Calculated properties

Q: What does r2SCAN+rVV10 give for Ge4As2Te7 (0001) [R-3m] on V2O5 (001) [P21/m]?
A: The work of separation is 0.407 J/m², the shortest distance across is 2.90 Å and the interface dipole is -2.66 eV.

Task: estimate the r2SCAN+rVV10 result for V (110) [Im-3m] on ZrO2 (110) [Pca21] (remark: this method failed a lab check: work of separation).
Answer: work of separation 2.77 J/m²

Task: estimate the r2SCAN+rVV10 result for LaS (100) [Fm-3m] on V (100) [Im-3m].
Answer: work of separation 1.99 J/m², shortest distance across 2.49 Å and contact potential -1.75 eV

Task: estimate the r2SCAN+rVV10 result for I4/mmm MoSi2(110) on Pm-3m Cu3Au(111).
Answer: work of separation 3.05 J/m², shortest distance across 2.53 Å and contact potential -0.792 eV

Q: What does r2SCAN+rVV10 give for Sm2O2Se (01-11) [P-3m1] on Si3N4 (10-10) [P63/m]?
A: The work of separation is 1.90 J/m², the shortest distance across is 1.66 Å and the interface dipole is -1.51 eV.

Task: estimate the r2SCAN+rVV10 result for LuRh2 (110) [Fd-3m] on La2Hf2O7 (110) [Fd-3m] (remark: this method failed a lab check: work of separation).
Answer: work of separation 1.43 J/m²

Task: estimate the r2SCAN+rVV10 result for P42/mnm ZnF2(100) on R-3c InBO3(10-14).
Answer: work of separation 1.02 J/m², shortest distance across 1.90 Å and interface dipole 0.393 eV

Q: What does r2SCAN+rVV10 give for CaCrO4 (110) [I41/amd] on Cu2O (111) [Pn-3m]?
A: The work of separation is 1.18 J/m², the shortest distance across is 1.83 Å and the interface dipole is 0.391 eV.

Q: What does r2SCAN+rVV10 give for HfO2 (110) [Fm-3m] on MoO3 (100) [Pnma]?
A: The work of separation is 0.688 J/m², the shortest distance across is 2.21 Å and the interface dipole is -0.590 eV.

Q: What does r2SCAN+rVV10 give for Al (111) [Fm-3m] on Nd2O3 (0001) [P-3m1] (remark: this method failed a lab check: work of separation)?
A: The work of separation is 1.03 J/m².

Task: estimate the r2SCAN+rVV10 result for TiO (001) [C2/m] on Cu (111) [Fm-3m], coincidence cell 4.
Answer: work of separation 2.24 J/m², shortest distance across 2.22 Å and contact potential -2.13 eV

Task: estimate the r2SCAN+rVV10 result for AlGaAs2 (001) [P-4m2] [zincblende (100)] on YN (100) [Fm-3m].
Answer: work of separation 1.19 J/m², shortest distance across 1.97 Å and interface dipole 1.95 eV

Task: estimate the r2SCAN+rVV10 result for F-43m InAs(110) on I4/mmm Bi2O2Te(103).
Answer: work of separation 0.763 J/m², shortest distance across 2.17 Å and interface dipole 0.215 eV

Task: estimate the r2SCAN+rVV10 result for Bi2GeTe4 (0001) [R-3m] on MoO3 (100) [Pnma].
Answer: work of separation 0.245 J/m², shortest distance across 3.27 Å and interface dipole -1.24 eV

Q: What does r2SCAN+rVV10 give for Au (111) [Fm-3m] on NiCl2 (0001) [R-3m] (remark: this method failed a lab check: work of separation)?
A: The work of separation is 0.405 J/m².

Task: estimate the r2SCAN+rVV10 result for TiB2 (0001) [P6/mmm] on TaN (100) [Fm-3m], coincidence cell 2.
Answer: work of separation 4.39 J/m², shortest distance across 2.23 Å and contact potential 3.07 eV

Task: estimate the r2SCAN+rVV10 result for Fm-3m ZrB12(110) on Fd-3m La2Zr2O7(110) (remark: this method failed a lab check: work of separation).
Answer: work of separation 1.67 J/m²

Q: What does r2SCAN+rVV10 give for RuAl (110) [Pm-3m] on PrMg2 (100) [Fd-3m], coincidence cell 2?
A: The work of separation is 2.81 J/m², the shortest distance across is 2.46 Å and the contact potential is 1.72 eV.

Q: What does r2SCAN+rVV10 give for R-3m NiCl2(0001) on Pm-3m BaSnO3(100)?
A: The work of separation is 0.361 J/m², the shortest distance across is 3.06 Å and the interface dipole is -0.402 eV.

Task: estimate the r2SCAN+rVV10 result for CaO2 (001) [I4/mmm] on InGaAs2 (112) [P-4m2] [zincblende (110)].
Answer: work of separation 0.676 J/m², shortest distance across 1.72 Å and interface dipole 0.125 eV

Q: What does r2SCAN+rVV10 give for Lu2Ti2O7 (100) [Fd-3m] on SrPo (100) [Fm-3m]?
A: The work of separation is 0.702 J/m², the shortest distance across is 2.30 Å and the interface dipole is 0.0612 eV.

Task: estimate the r2SCAN+rVV10 result for NaHF2 (11-20) [R-3m] on MoSe2 (0001) [P63/mmc].
Answer: work of separation 0.212 J/m², shortest distance across 3.04 Å and interface dipole -0.0420 eV

Task: estimate the r2SCAN+rVV10 result for CaWO4 (001) [I41/a] on Li3As (0001) [P63/mmc].
Answer: work of separation 0.667 J/m², shortest distance across 1.87 Å and interface dipole 0.449 eV

Q: What does r2SCAN+rVV10 give for MoO2 (10-1) [P21/c] on W2B (101) [I4/mcm]?
A: The work of separation is 3.08 J/m², the shortest distance across is 1.88 Å and the contact potential is 1.71 eV.